Computed values

| crystal | symmetry | case | theory | remark | lattice thermal conductivity at 300 K (with only the defect's force-constant change) [W/(m K)] |
|---|---|---|---|---|---|
| 3C-SiC | F-43m | Y on Si's site, charge +1, 2 unpaired electrons, no free-carrier scattering, 1e20 defects/cm³ | r2SCAN + T-matrix and Boltzmann transport | this method missed its lab check on dopants that give free carriers; the defect's scattering is probably a little low; leaves out scattering by the defect's spin or reorientation; may not be converged in the phonon mesh | 195 |